IrRhCoNi (space group R3m) was studied in MACE-MPA-0 (machine-learned potential), where its formation energy equals 0.07 eV atom⁻¹.

Within DFT (PBEsol), the Ca₃YZr₂N₆ (010) surface (space group C2/m) (10.0 Å thick) is found to have a density of states within about 0.2 eV of the Fermi energy of 0.641 states/eV per atom.

A neutral N interstitial in V2Mo7 (space group P-3m1) (36-atom cell) was studied in EV93, where its density of states within about 0.4 eV of the Fermi energy equals 0.596 states/eV per atom.

Lu_{Ti} in L12 TiPt₃ (substituted fraction x = 1/8) was studied in HISS (remark: doubtful), where its density of states within about 0.4 eV of the Fermi energy equals 0.197 states/eV per atom.